First-principles data

| compound | system | theory | remark | result |
|---|---|---|---|---|
| a free-standing (010) film of 8 cation layers cut from polar orthorhombic (Pca21) Hf0.5Zr0.5O2 | polar axis c, Hf and Zr in alternate planes, with 2 H2O taken up on each face per 27 Å² cell | HSE06 on r2SCAN+rVV10 geometries | not checked against measurements | energy measured from the monoclinic (P21/c) bulk and a reservoir of free H₂O at 0 K 60.5 meV per cation; energy of the parent bulk crystal relative to the bulk monoclinic (P21/c) phase 66.5 meV per cation |
| M-phase (P21/c) HfO₂ (1̄11) film with 5 layers of metal ions and vacuum on both sides | after adsorption of 3 H₂O per 44 Å² on each of the two surfaces | r2SCAN on r2SCAN+rVV10 geometries | not checked against measurements | energy measured from the monoclinic (P21/c) bulk and a reservoir of free H₂O at 0 K -38.6 meV per cation |
| M-phase (P21/c) ZrO₂ (1̄01) film with 8 layers of metal ions and vacuum on both sides | after adsorption of 1 H₂O per 35 Å² on each of the two surfaces | PBEsol on r2SCAN+rVV10 geometries | not checked against measurements | energy measured from the monoclinic (P21/c) bulk and a reservoir of free H₂O at 0 K 176.9 meV per cation |